Calculated properties

a-HfO₂ (6.7 OH/nm²), trichloro(cyclopentadienyl)hafnium adsorbed on a full inhibitor layer of aniline (bound by aniline + OH* → C6H6N* + H2O; 4.2 per nm²), less one molecule per cell,, 1.19 nm² cell, gas at 10 Pa; transition-state theory on r2SCAN+rVV10 (remark: not checked against measurements; one patch of a glass that a learned potential made; with estimated vibrations); lg θeq for molecular adsorption at 250 °C, with no reactions considered -7.2